Computed values

Within PBE, Mg3AsP (Cmme) (1 + 1 superlattice) (remark: doubtful: it includes the strain energy of another functional's geometry) is found to have a formation energy of -0.44 eV/atom.

Within revTPSS, MnNiSeTe (P3m1) (remark: doubtful: it includes the strain energy of another functional's geometry) is found to have a formation energy of -0.23 eV/atom.

AgO$_{3}$Ta (R$\bar{3}$c) was studied in PBEsol, where its formation energy equals -2.03 eV/atom.

AsB$_{2}$Sb (R3m) was studied in PET-OMAD-S (machine-learned potential), where its formation energy equals 0.23 eV/atom.

Within PBE, CdMgTe$_{2}$ (I$\bar{4}$2d) (remark: doubtful: it includes the strain energy of another functional's geometry) is found to have a formation energy of -0.64 eV/atom.

Within PBEsol, Co$_{3}$Ta (I4/mmm) is found to have a formation energy of -0.18 eV/atom.

BaSrTaSnO6 (P4/mmm) (2 + 2 superlattice) was studied in MACE-MPA-0 (machine-learned potential), where its formation energy equals -2.69 eV/atom.

Within vdW-DF-cx, a sheet of MoS2 is found to have a formation energy of -1.07 eV/atom.

Within LDA, CdMgO$_{4}$Zn$_{2}$ (P4/mmm) (superlattice with a 2 + 2 repeat) is found to have a formation energy of -1.84 eV/atom.

Within PBEsol, CdMgSe$_{2}$ (I$\bar{4}$2d) is found to have a formation energy of -0.89 eV/atom.

Co$_{2}$FeNi (P4/mmm) was studied in PBEsol, where its formation energy equals -0.02 eV/atom.

Within vdW-DF-C09, WVSeSTe₂ (P3m1) ((2+2) SL) is found to have a formation energy of -0.47 eV/atom.

Within AM05, a 2D form of BrHf$_{2}$IN$_{2}$ (remark: doubtful: it includes the strain energy of another functional's geometry) is found to have a formation energy of -1.77 eV/atom.

AlSnZr$_{6}$ (Pm$\bar{3}$) was studied in r2SCAN, where its formation energy equals -0.33 eV/atom.

Ta2HfNbV2C4 (Pm) (1 + 1 superlattice) was studied in AM05 (remark: doubtful: it includes the strain energy of another functional's geometry), where its formation energy equals -0.59 eV/atom.

MoSe$_{4}$Ta (P$\bar{6}$m2) was studied in optB88-vdW (remark: doubtful: it includes the strain energy of another functional's geometry), where its formation energy equals -0.73 eV/atom.

Al2SbAs (P-4m2) (3 + 3 superlattice) was studied in PET-OMAD-S (machine-learned potential), where its formation energy equals -0.25 eV/atom.

Within revTPSS, TiVSiGe (Pmmm) (2 + 2 superlattice) (remark: doubtful: it includes the strain energy of another functional's geometry) is found to have a formation energy of -0.48 eV/atom.

Cd$_{3}$S$_{2}$SeTeZn (Pm) (superlattice with a 1 + 1 repeat) was studied in PBE, where its formation energy equals -0.55 eV/atom.

Within LDA, BaMn$_{2}$O$_{6}$Sr (P$\bar{3}$m1) (superlattice with a 2 + 2 repeat) (remark: not the ground state; doubtful: it includes the strain energy of another functional's geometry) is found to have a formation energy of -2.67 eV/atom.

Within PBE, CdO$_{2}$Zn (Cm) is found to have a formation energy of -1.20 eV/atom.

Within PBEsol, CGe$_{3}$PbSi$_{2}$Sn (Pm) (superlattice with a 2 + 2 repeat) is found to have a formation energy of 0.31 eV/atom.

Within PBE, Fe$_{2}$MnNi (Pmmm) is found to have a formation energy of 0.05 eV/atom.

A sheet of Zn2AsBr was studied in PET-OMAD-S+D3(BJ) (machine-learned potential), where its formation energy equals -0.21 eV/atom.

AlInN$_{2}$Ti$_{4}$ (P$\bar{6}$m2) (superlattice with a 1 + 1 repeat) was studied in PET-MAD-S 1.6 (machine-learned potential), where its formation energy equals -1.27 eV/atom.

TiHfCN (P4/mmm) was studied in PBEsol, where its formation energy equals -1.41 eV/atom.

A sheet of Ce2TeI2 was studied in MACE-MPA-0 (machine-learned potential) (remark: doubtful: it includes the strain energy of another functional's geometry), where its formation energy equals -1.43 eV/atom.

AsGa$_{2}$In$_{2}$P$_{2}$Sb (Pmm2) (superlattice with a 2 + 2 repeat) was studied in PBE, where its formation energy equals -0.21 eV/atom.

Al$_{2}$Co$_{4}$TaTi (P4/mmm) (superlattice with a 1 + 1 repeat) was studied in PBE, where its formation energy equals -0.46 eV/atom.

Within PET-OMAD-S (machine-learned potential), HfTiNbN3 (P3m1) is found to have a formation energy of -1.69 eV/atom.

MgO$_{6}$Si$_{2}$Zn (Cm) (superlattice with a 1 + 1 repeat) was studied in PBEsol (remark: doubtful: it includes the strain energy of another functional's geometry), where its formation energy equals -2.38 eV/atom.

Within PBEsol, BCHfTi (Pmc2$_{1}$) (superlattice with a 1 + 1 repeat) is found to have a formation energy of -0.70 eV/atom.